| compound | symmetry | case | method | remark | result |
|---|---|---|---|---|---|
| wurtzite gallium nitride | P6₃mc | N–Si complex (Nᵢ–Si(Ga)), charge 0, Cs symmetry, local vibrational mode: the 11th highest of 11, in a phonon gap | r2SCAN | - | KE(defect Si)/KE(mode) 0.20; mode kinetic energy fraction on N at 1.45 Å from the defect's N 0.17; squared amplitude of the normalized mass-weighted eigenvector on a nearby Ga atom (larger value of 2 such atoms) 0.14; mode kinetic energy fraction on the smaller contributor of 2 nearby Ga atoms 0.13; fractional contribution to the kinetic energy of the mode from one nitrogen atom located 1.77 Å from the defect silicon 0.06; KE(defect N)/KE(mode) 0.04 |
| bare Ru(0001) | - | ordered monolayer of the carboxylic acid C13H26O2 (R-COOH → RCOO* + ½ H2, R = dodecyl), 3.97 molecules per nm², 1 per cell | BEEF-vdW on rev-vdW-DF2 geometries | not checked against measurements | average reaction energy per adsorbate (uncoated surface and gas as reference, negative = favourable) -1.81 eV; work function of the bare surface 5.23 eV |